Simulation summary

According to r²SCAN, tantalum tungsten zirconium sulfide (TaWZr$_2$S$_8$) in P3m1 (remark: doubtful: it includes the strain energy of another functional's geometry) has a formation energy of -1.26 eV/atom.